{"compound": "pair of neutral N and Kr atoms in vacuum", "system": "μ < 0 if Kr is δ−, lowest-energy electronic solution found", "method": "scalar-relativistic r2SCAN", "dipole moment (2.6 Å apart) [D]": 0.35, "dipole moment (2.8 Å apart) [D]": 0.21, "dipole moment (3 Å apart) [D]": 0.12, "dipole moment (3.25 Å apart) [D]": 0.06}
{"compound": "gaseous P(SiH3)3", "system": "name: tris(silyl)phosphine", "method": "ωB97M-V without VV10//ωB97X-D3(BJ)", "dipole moment [D]": 0.28}
{"compound": "pair of neutral H and Ar atoms in vacuum", "system": "μ < 0 if Ar is δ−, lowest-energy electronic solution found", "method": "scalar-relativistic r2SCAN", "dipole moment (0.6 Å apart) [D]": 2.89, "dipole moment (0.7 Å apart) [D]": 2.77, "dipole moment (0.8 Å apart) [D]": 2.55, "dipole moment (0.9 Å apart) [D]": 1.87, "dipole moment (1 Å apart) [D]": 1.95, "dipole moment (1.1 Å apart) [D]": 2.07}
{"compound": "gaseous SiBr(OMe)2", "system": "name: bromodimethoxosilicon", "method": "ωB97M-V without VV10//ωB97X-D3(BJ)", "dipole moment [D]": 0.73}